Computed values

Task: estimate the r2SCAN+rVV10 result for AgPd11Cu4B2 in Pm (close pair) (remark: doubtful: the cells may differ in a second way, such as a distortion that only some of them made, so their differences needn't come from the stated change).
Answer: average DOS within approximately ±0.4 eV of the Fermi level 0.422 states/eV per atom and pair binding energy (negative = bound) -0.296 eV

Q: What does HSE give for a neutral Ba vacancy defect (site 1 of 2) in Ba₃As₂P in P6̄2m, #189 (cell size N_atoms = 36)?
A: The computed E_LUMO − E_HOMO is 0.366 eV, the net spin magnetisation per cell is 2 μ_B and the maximum atom-resolved spin moment is 0.191 μ_B.

Q: What does r²SCAN give for a neutral Cd vacancy defect in CdGa₂SiO₆ in P3̄m1, #164 (cell size N_atoms = 40)?
A: The computed widest DOS gap near the Fermi level E_F is 0.890 eV and the computed E_LUMO − E_HOMO is 0.000 eV.

Q: What does r2SCAN+SOC give for Ga incorporated on the In sublattice in BaAu₂InBi in I4̄m2, #119 (1 out of 5)?
A: The substitution energy is 0.3 eV.

Task: estimate the PET-OMat-S (machine-learned potential) result for a neutral In vacancy defect (site 2 of 4) in In₂AlN₃ in P3m1, #156 (36-atom cell, chemical potentials of the pure elements).
Answer: energy of formation 5.8 eV

Task: estimate the r2SCAN+SOC result for In incorporated on the Ge sublattice (next to 1 Ge and 3 Si) in Ge₃Si₇C₂ in P3m1, #156 (1 out of 12).
Answer: average DOS within approximately ±0.4 eV of the Fermi level 0.108 states/eV per atom

Q: What does v2-sregTM give for Ga incorporated on the Al sublattice in Hf₃RhCu₂Al₃ in P31m, #157 (1 out of 9)?
A: The average DOS within approximately ±0.4 eV of the Fermi level is 0.637 states/eV per atom.

Task: estimate the HSE result for Ge substituting for Si in β-ZrSi in Cmcm (1 in 12).
Answer: substitution energy 0.3 eV

In the lab, Al2Te3 (hexagonal, P63mc) shows a band gap of 2.3 eV.
Q: What does LDA give for Al₂Te₃ (aluminum telluride) in I4₁md, #109?
A: The computed widest DOS gap near the Fermi level E_F is 1.695 eV and the computed E_LUMO − E_HOMO is 1.695 eV.

Q: What does AM05 give for the (101) surface of LaZnPO in P4/nmm (7.3 Å film)?
A: The EA is 1.6 eV.

Task: estimate the vdW-DF-C09 result for Co2CrS4 in P-42m.
Answer: average DOS within approximately ±0.4 eV of the Fermi level 0.852 states/eV per atom and maximum atom-resolved spin moment 0.002 μ_B

Q: What does TM give for Ni₆CuAgAl₄ in I4/mmm, #139?
A: The computed band gap E_g is 0.0 eV.

Task: estimate the rSCAN result for VNbO₄ in P4̄2₁m, #113.
Answer: average DOS within approximately ±0.4 eV of the Fermi level 0.195 states/eV per atom, spin polarization near E_F 99.41 % and maximum atom-resolved spin moment 1.797 μ_B

Task: estimate the GGA-PBEsol result for AgSnBi in F4̄3m, #216.
Answer: average DOS within approximately ±0.4 eV of the Fermi level 0.381 states/eV per atom

Task: estimate the TASK result for Ag₂CdSnTeS₂Se in Cm, #8.
Answer: strong optical absorption onset E_onset at 10 μm⁻¹ 2.285 eV, reflectance at 589 nm 21.45 %, optical constant n at 589 nm 2.674, k (589 nm) 0.346, optical constant n at 193 nm 2.278 and k (193 nm) 1.290

Q: What does SCAN+rVV10 give for the (001) surface of CdSn4Se5 in I4/mmm (14.7 Å film) (remark: doubtful: it includes the strain energy of another functional's geometry)?
A: The specific surface energy is 0.4 J m-2.